Formula, Symmetry, System, Theory, Result
Si, -, "nearest-neighbor H_i–H_i pair, charge 0, nearly D2d symmetry, atom: the other of the defect's two H, with 1 H as neighbours", r²SCAN, "single-atom (Einstein) wavenumber (stiffest axis, with all other atoms held) 2717 cm-1; single-atom (Einstein) wavenumber (middle axis, with all other atoms held) 587 cm-1; single-atom (Einstein) wavenumber (softest axis, with all other atoms held) 477 cm-1"
m-HfO2, -, "nearest-neighbor C_O–Cu_i pair, charge 0, at a 4-fold site of O, C1 symmetry, atom: the defect's C, with 1 Cu, 4 Hf and 4 O as neighbours", HSE06 at r2SCAN's lattice, "single-atom (Einstein) wavenumber (stiffest axis, with all other atoms held) 757 cm-1"
ordered Hf0.5Zr0.5O2, Pc, "nearest-neighbor N_O–N_O pair, polar orthorhombic phase, Hf and Zr in alternate (001) planes, charge +4, at a 4-fold site of O, C1 symmetry, atom: one of the defect's two N, with 1 N, 2 Hf and 1 Zr as neighbours", r²SCAN, "single-atom (Einstein) wavenumber (stiffest axis, with all other atoms held) 1584 cm-1; single-atom (Einstein) wavenumber (middle axis, with all other atoms held) 402 cm-1; single-atom (Einstein) wavenumber (softest axis, with all other atoms held) 247 cm-1"
corundum (Al2O3), -, "nearest-neighbor Ga_Al–H_i pair, charge -1, C3 symmetry, atom: the defect's H, with 1 Ga and 1 Al as neighbours", r²SCAN, "single-atom (Einstein) wavenumber (stiffest axis, with all other atoms held) 2176 cm-1; single-atom (Einstein) wavenumber (middle axis, with all other atoms held) 1279 cm-1; single-atom (Einstein) wavenumber (softest axis, with all other atoms held) 1277 cm-1"
monoclinic Ga2O3, -, "nearest-neighbor C_O–H_i pair, charge +3, at a 3-fold site of O, C1 but nearly Cs symmetry, atom: the defect's C, with 1 H, 2 O and 1 Ga as neighbours", r²SCAN, "single-atom (Einstein) wavenumber (stiffest axis, with all other atoms held) 1101 cm-1; single-atom (Einstein) wavenumber (middle axis, with all other atoms held) 869 cm-1; single-atom (Einstein) wavenumber (softest axis, with all other atoms held) 697 cm-1"
ZnO, -, "nearest-neighbor Cu_Zn–H_i pair, charge +1, Cs symmetry, atom: the defect's H, with 1 O and 1 Cu as neighbours", r²SCAN, "single-atom (Einstein) wavenumber (stiffest axis, with all other atoms held) 3444 cm-1; single-atom (Einstein) wavenumber (middle axis, with all other atoms held) 654 cm-1; single-atom (Einstein) wavenumber (softest axis, with all other atoms held) 633 cm-1"
β-Si3N4, P63/m, "C on N's site next to interstitial O, charge 0, Cs symmetry, atom: the defect's O, with 1 C, 4 Si and 6 N as neighbours", r²SCAN, "single-atom (Einstein) wavenumber (stiffest axis, with all other atoms held) 758 cm-1; single-atom (Einstein) wavenumber (middle axis, with all other atoms held) 311 cm-1; single-atom (Einstein) wavenumber (softest axis, with all other atoms held) 228 cm-1"
α-quartz SiO2, P3_221, "nearest-neighbor Al_Si–B_Si pair, charge -1, C1 symmetry, atom: the defect's B, with 4 O as neighbours", r²SCAN, "single-atom (Einstein) wavenumber (stiffest axis, with all other atoms held) 900 cm-1; single-atom (Einstein) wavenumber (middle axis, with all other atoms held) 795 cm-1; single-atom (Einstein) wavenumber (softest axis, with all other atoms held) 659 cm-1"
GaN, -, "nearest-neighbor Ge_Ga–Li_Ga pair, charge -1, Cs symmetry, atom: the defect's Li, with 4 N as neighbours", r²SCAN, "single-atom (Einstein) wavenumber (stiffest axis, with all other atoms held) 489 cm-1; single-atom (Einstein) wavenumber (middle axis, with all other atoms held) 475 cm-1; single-atom (Einstein) wavenumber (softest axis, with all other atoms held) 448 cm-1"
ZnGaInO4, P2/m, "nearest-neighbor F_i–H_i pair, Ga and Zn ordered in rows, charge 0, C1 symmetry, atom: the defect's F, with 1 Ga, 1 H, 2 Zn and 3 O as neighbours", r²SCAN, "single-atom (Einstein) wavenumber (stiffest axis, with all other atoms held) 548 cm-1; single-atom (Einstein) wavenumber (middle axis, with all other atoms held) 482 cm-1; single-atom (Einstein) wavenumber (softest axis, with all other atoms held) 132 cm-1"
4H-SiC, P6_3mc, "nearest-neighbor N_C–O_C pair, 4H polytype, charge +1, C1 symmetry, atom: the defect's N, with 3 Si as neighbours", RPBE at r2SCAN's lattice, "single-atom (Einstein) wavenumber (stiffest axis, with all other atoms held) 682 cm-1"
ZnSe, -, "nearest-neighbor V_Se–H_i pair, charge +1, C2v symmetry, atom: the defect's H, with 2 Zn as neighbours", r²SCAN, "single-atom (Einstein) wavenumber (stiffest axis, with all other atoms held) 1148 cm-1; single-atom (Einstein) wavenumber (middle axis, with all other atoms held) 766 cm-1; single-atom (Einstein) wavenumber (softest axis, with all other atoms held) 618 cm-1"
C, Fd-3m, "nearest-neighbor B_C–Be_C pair, charge 0, nearly C3v symmetry, atom: the defect's B, with 3 C and 1 Be as neighbours", RPBE at r2SCAN's lattice, "single-atom (Einstein) wavenumber (stiffest axis, with all other atoms held) 1026 cm-1"
bixbyite In2O3, Ia-3, "C on O's site next to interstitial H, charge +1, C1 symmetry, atom: the defect's C, with 1 H, 1 O and 2 In as neighbours", r²SCAN, "single-atom (Einstein) wavenumber (stiffest axis, with all other atoms held) 879 cm-1; single-atom (Einstein) wavenumber (middle axis, with all other atoms held) 674 cm-1; single-atom (Einstein) wavenumber (softest axis, with all other atoms held) 629 cm-1"
cubic CaF2, -, "nearest-neighbor O_F–V_F pair, charge 0, C2v symmetry, atom: the defect's O, with 4 Ca as neighbours", r²SCAN, "single-atom (Einstein) wavenumber (stiffest axis, with all other atoms held) 460 cm-1; single-atom (Einstein) wavenumber (middle axis, with all other atoms held) 381 cm-1; single-atom (Einstein) wavenumber (softest axis, with all other atoms held) 359 cm-1"
Si2N2O, Cmc2_1, "F_O, charge +1, Cs symmetry, atom: the defect's F, with 2 Si as neighbours", HSE06 at r2SCAN's lattice, "single-atom (Einstein) wavenumber (stiffest axis, with all other atoms held) 457 cm-1"
hafnon (HfSiO4), -, "N_O, charge 0, Cs symmetry, atom: the defect's N, with 1 Si and 2 Hf as neighbours", PBEsol at r2SCAN's lattice, "single-atom (Einstein) wavenumber (stiffest axis, with all other atoms held) 887 cm-1"
monoclinic ZrO2, P21/c, "N on O's site next to interstitial H, charge 0, at a 3-fold site of O, C1 symmetry, atom: the defect's H, with 1 N and 2 Zr as neighbours", r²SCAN, "single-atom (Einstein) wavenumber (stiffest axis, with all other atoms held) 3279 cm-1; single-atom (Einstein) wavenumber (middle axis, with all other atoms held) 844 cm-1; single-atom (Einstein) wavenumber (softest axis, with all other atoms held) 640 cm-1"
molybdenite (MoS2), P6_3/mmc, "nearest-neighbor P_S–H_i pair, 2H polytype, at the measured lattice, charge 0, C3v symmetry, atom: the defect's P, with 1 H and 3 Mo as neighbours", r²SCAN, "single-atom (Einstein) wavenumber (stiffest axis, with all other atoms held) 580 cm-1; single-atom (Einstein) wavenumber (middle axis, with all other atoms held) 366 cm-1; single-atom (Einstein) wavenumber (softest axis, with all other atoms held) 364 cm-1"